First-principles data

We ran the study of adsorption in BEEF-vdW (on RPBE's structures) on the (1 1 2) facet of tetragonal LaPt2Al2 [#129] (slab: large) and found that its standard deviation σ_BEEF of the binding energy of adsorbed CO is 0.14 eV.
When the (1 3 1) facet of orthorhombic TiPd5 [#65] (slab: large) is calculated with the study of adsorption in BEEF-vdW (on RPBE's structures), the standard deviation σ_BEEF of the binding energy of adsorbed CO is 0.21 eV.
We ran the study of adsorption in BEEF-vdW (on RPBE's structures) on the (100) surface of rock-salt TaC [Fm-3m] (slab: large) and found that its standard deviation σ_BEEF of the binding energy of adsorbed CO is 0.14 eV.
When the (0 0 1) facet of tetragonal pentamolybdenum trisilicide [#140] is calculated with the study of adsorption in BEEF-vdW (on RPBE's structures), the standard deviation σ_BEEF of the binding energy of adsorbed CO is 0.14 eV.
When the (131) surface of C54 TiGe2 [Fddd] is calculated with the study of adsorption in BEEF-vdW (on RPBE's structures), the standard deviation σ_BEEF of the binding energy of adsorbed CO is 0.17 eV.
We ran the study of adsorption in BEEF-vdW (on RPBE's structures) on the (1 0 0) facet of A15 Mo3Ga [#223] and found that its standard deviation σ_BEEF of the binding energy of adsorbed CO is 0.15 eV.
When the (1 0 0) facet of cubic Zr4BN3 [#221] is calculated with the study of adsorption in BEEF-vdW (on RPBE's structures), the standard deviation σ_BEEF of the binding energy of adsorbed CO is 0.22 eV.
When the (10-11) facet of hexagonal CaRh6Si3As [#187] is calculated with the study of adsorption in BEEF-vdW (on RPBE's structures), the standard deviation σ_BEEF of the binding energy of adsorbed CO is 0.21 eV.